DFT results

At the DFT (PBE) level, a freestanding sheet of S₂Se₂SiSn (remark: doubtful) shows an ionization potential of 5.72 eV.